Computed values

Formula & Symmetry & Theory & Formation enthalpy [eV per atom] \\
\hline
K$_5$H$_3$Cl$_2$ & C2/m & r²SCAN+rVV10 & -1.1 \\
Zn$_2$Ag$_2$Y & I4/mmm & r2SCAN & -0.2 \\
CaMn2(P2O7)2 & P1 & r²SCAN+U & -2.5 \\
RhRuTiHf & P4mm & r2SCAN & -0.8 \\